Simulation summary

According to RPBE at r2SCAN's lattice, C on O's site next to N on O's site in HfZrO4 (Pc) (polar orthorhombic phase, Hf and Zr in alternate (001) planes, charge +3, at a 4-fold site of O and a 3-fold site of O, C1 symmetry, local vibrational mode: the highest of 3, shared by the defect's C and N) (remark: its lab check passed, but had no case like this; the structure may be metastable in r2SCAN) has a harmonic frequency of 1389 cm⁻¹.